Calculated properties

r²SCAN run on Sc2NiAs, (010) film, about 9 Å thick (on the ordered crystal's own axes) (remark: doubtful: the cells may be in different spin or electronic states, so their differences needn't come from the stated change) finished: DOS near EF (about ±0.2 eV) = 0.820 states/eV per atom
r²SCAN+D3(BJ) run on Hg9Be2MgS6Te6 in Cm, monoclinic finished: V/N = 27.6 Å3/atom
SCAN0 run on magnesium gallium aluminum oxide Mg2Ga3AlO8 in R3m, rhombohedral finished: calculated widest gap in the density of states around EF = 6.153 eV, calculated HOMO-LUMO gap = 6.153 eV
HISS run on intermetallic SrRuGa, (101)-oriented slab, about 8 Å thick (on the ordered crystal's own axes), with Ge for the outermost Ga (remark: doubtful: this k-mesh is coarse for a metal) finished: vacuum work function = 3.56 eV
r²SCAN run on La4GeSb, (001)-oriented slab, about 9 Å thick (on the ordered crystal's own axes), with As for the outermost Sb finished: DOS near EF (about ±0.2 eV) = 1.317 states/eV per atom
r²SCAN run on CaTi2O4-type magnesium aluminium oxide, Bi-for-Mg substitution (BiMg), 1 in 10 finished: ΔE_sub = 10.25 eV
PBEsol run on CuHfP2 in P4/nmm, (100) surface, 10.6 Å film finished: vacuum work function = 4.73 eV
optB88-vdW run on ScRuPtSn in I-4m2, (100) surface, 6.4 Å film finished: DOS near EF (about ±0.2 eV) = 0.726 states/eV per atom